Simulation summary

Q: What does CCSD(T)//ωB97X-D3(BJ) give for the Cl⁻ + PtCl₂⁺ ion-pair channel of gas-phase PtCl₃ under electron impact (remark: not checked against measurements)?
A: The thermochemical threshold energy at 0 K is 8.90 eV.

Q: What does transition-state theory on r2SCAN+rVV10 give for one Ne atom in vitreous Si₂N₂O (at the bottleneck of one simulation cell, within a ring of 7 Si, 6 N and 1 O, centered 1.86 Å from the nearest atom of the unperturbed glass, shortest contact Ne···O 2.14 Å) (remark: not checked against measurements; a learned potential made the glass; uncertain by an order of magnitude or more; a real film may be far more permeable)?
A: The log10 of the permeability in mol/(m s Pa) (that cell's, dilute gas, 25 °C) is -43.8, the log10 of the permeability in mol/(m s Pa) (that cell's, dilute gas, 200 °C) is -32.8, the log10 of the permeability in mol/(m s Pa) (that cell's, dilute gas, 400 °C) is -27.1 and the log10 of the permeability in mol/(m s Pa) (that cell's, dilute gas, 900 °C) is -21.4.

Task: estimate the PBEsol result for the Ta grain boundary (bcc, Σ25, symmetric tilt, rotation axis [001], plane (710)) (remark: not checked against measurements).
Answer: work of separation 4.54 J/m²

Q: What does ωB97M-V//r2SCAN+rVV10 give for the reaction O-H* + Hf(NEt2)4 → O-Hf(NEt2)3* + HNEt2 (first ligand exchange) on hydroxylated α-Al2O3(0001), with 15.3 bridging OH per nm² (1.37 nm² cell) (remark: r2SCAN+rVV10 missed its lab check on barriers; a higher saddle may lie on the way)?
A: The activation barrier (from the adsorbed state) is 0.72 eV, the transition-state energy (relative to the separated reactants) is -0.60 eV and the reverse barrier (from the adsorbed products) is 0.06 eV.

Task: estimate the scalar-relativistic CCSD(T) result for an isolated pair of neutral Ag and Re atoms (lowest electronic state found, classical scattering by the repulsive part of the potential, by centre-of-mass energy) (remark: not checked against measurements).
Answer: momentum-transfer cross section (at 100 eV) 5.22 Å²

Q: What does B2GP-PLYP-D3(BJ)//ωB97X-D3(BJ) give for dissociative ionization of gas-phase IrI₂ by electron impact to give IrI⁺ + I + 2e⁻ (remark: not checked against measurements; includes a large, rough spin-orbit shift)?
A: The thermochemical threshold energy at 0 K is 11.31 eV.

Task: estimate the r2SCAN result for C bound to the Cu vacancy in CuAl₂ (copper dialuminide) (I4/mcm) (C in 5-fold Al coordination).
Answer: Bader charge of C -2.95 e and Bader volume of C 19.1 Å³

Q: What does r2SCAN give for a 3C-SiC crystal (F-43m) with 1.5×10²¹ boron atoms per cubic centimeter incorporated on 3.12% of its silicon sites (host at its undoped r2SCAN lattice constants, with an ordered array of neutral impurities) (remark: not checked against measurements)?
A: The mean linear lattice strain if the cell were freed is -0.315 %, the linear lattice strain per dopant density is -2.08 Å³ and the calculated change in the band gap from the dopants' lattice strain alone is -0.006 eV.

Q: What does r2SCAN+rVV10 give for the reaction GeH4(g) + H* → GeH3* + H2(g) (exchange with a surface group; the molecule's Ge atom gives one of its own H atoms to the leaving group, and takes the surface's) at a surface Si atom on H/Si(001)-(2×1) with one subsurface P atom under the active site (in-plane supercell area 2.36 nm²)?
A: The zero-point correction to the adsorption energy before reaction is 0.03 eV.

Q: What does PBEsol ΔSCF on r2SCAN+rVV10 geometries give for a surface Mo atom (bonded to 10 Mo, and to Ti of the adsorbate; level with the adsorbate-free surface's top heavy atom) beside the adsorbed product of the step TiCl3* → TiCl2* + Cl* (earlier: TiCl4 dissociates at its bond to Cl) on clean (110) surface of molybdenum (adsorbed at an areal density of 0.89/nm²) (remark: its lab check passed, but had no case like this; the product may have lower forms)?
A: The core-level Mo 3d5/2 binding energy (from the Fermi level, calibrated to one measured line) is 227.46 eV and the core-level Mo 3d5/2 binding-energy shift (relative to the substrate's own line) is -0.44 eV.

Task: estimate the optB88-vdW//rev-vdW-DF2 result for the SiF₃CH₃/TiSi₂(021) adsorption system (C49 phase, Si outermost layer, axes ordered a < c < b) (remark: the same calculation in rev-vdW-DF2 missed its lab check).
Answer: adsorption energy (negative if bound) -0.36 eV and formation energy (against CH4(g), SiH4(g), HF(g) and H2(g)) -4.39 eV

Q: What does r2SCAN give for interstitial N at the Σ5 (210)[001] symmetric tilt grain boundary in fluorite NiSi2 (one solute atom per 1.30 nm²) (remark: not checked against measurements)?
A: The segregation energy from an interstitial site in bulk NiSi2 (negative if bound) (most stable site) is -2.69 eV.